Compound & Symmetry & Case & Theory & Remark & WF [eV] \\
\hline
PtBa2Si(010) slab & Amm2, #38 & 5.0 Å film & SG4 & - & 1.66 \\
CoRh(110) slab & I41/amd, #141 & 9.0 Å film & EV93 & - & 3.86 \\
Pd2SeS3(100) slab & P21, #4 & 11.5 Å film & rev-vdW-DF2 & doubtful & 4.83 \\
PtRuTa2(100) slab & I4/mmm, #139 & 4.0 Å film & r²SCAN+D3(BJ)-ATM+SOC & - & 4.38 \\
Zn2Ca3Ge4(110) slab & C2/m, #12 & 11.7 Å film & r2SCAN & - & 3.24 \\
V3Cr2Ru & P4/mmm & (101) surface, 5.5 Å film & r2SCAN & - & 3.96 \\
Sc3SiSe2(010) slab & C2/c, #15 & 11.4 Å film & r2SCAN & - & 3.75 \\
Al3Rh2Ti(110) slab & P4/mmm, #123 & 8.3 Å film & PBEsol & - & 4.56 \\
In6Y2La(10-10) slab & P6/mmm, #191 & 7.4 Å film & HSE06 & - & 4.14 \\
NiTa4P(101) slab & P4/mcc, #124 & 7.6 Å film & LDA & - & 4.06 \\
Y4Ru2Ag & R-3m & (0001) surface, 7.7 Å film & r²SCAN+SOC & - & 2.62 \\
ZnAu3(11-20) slab & P-6m2, #187 & 4.4 Å film & LDA & - & 4.79 \\